Simulation summary

Q: What does harmonic transition-state theory on r2SCAN+rVV10//rev-vdW-DF2 give for MoO(OH)Br2* → MoOBr2* + OH* on Mo(110) (remark: the same calculation in rev-vdW-DF2 missed its lab check on barriers; further bonds break past the saddle)?
A: The log10(kf/s⁻¹) at 200 °C is 3.2, the log10(kf/s⁻¹) at 300 °C is 5.0, the log10(kf/s⁻¹) at 400 °C is 6.3 and the log10 of the reverse reaction rate per site in s⁻¹ at unit coverages and 300 °C is 3.6.

Q: What does harmonic transition-state theory on optB88-vdW//rev-vdW-DF2 give for CHCHCHCC* dissociation into CHCHCH* and C2* on the Al-terminated θ-CuAl2(001) surface (remark: the same calculation in rev-vdW-DF2 missed its lab check on barriers)?
A: The log10(kf/s⁻¹) at 200 °C is 4.3, the log10(kf/s⁻¹) at 300 °C is 5.9, the log10(kf/s⁻¹) at 400 °C is 7.0 and the log10 of the reverse reaction rate per site in s⁻¹ at unit coverages and 300 °C is 6.3.

Task: estimate the harmonic transition-state theory on RPBE//rev-vdW-DF2 result for the reaction Al(N(CH3)2)2(MeCp)* → Al(N(CH3)2)(MeCp)* + N(CH3)2* on Al/Sc-terminated Al3Sc(111).
Answer: log10(kf/s⁻¹) at 200 °C 7.6, log10(kf/s⁻¹) at 300 °C 8.6, log10(kf/s⁻¹) at 400 °C 9.3, log10 of the reverse reaction rate per site in s⁻¹ at unit coverages and 300 °C 4.1 and log10 of the reactive sticking coefficient at 300 °C -12.0

Q: What does harmonic transition-state theory on rev-vdW-DF2 give for CCHCHCHC* → CHCHC* + CHC* on Ru(0001) (remark: this method missed its lab check on barriers)?
A: The log10(kf/s⁻¹) at 200 °C is -4.0, the log10(kf/s⁻¹) at 300 °C is -1.0, the log10(kf/s⁻¹) at 400 °C is 1.1 and the log10 of the reverse reaction rate per site in s⁻¹ at unit coverages and 300 °C is 3.0.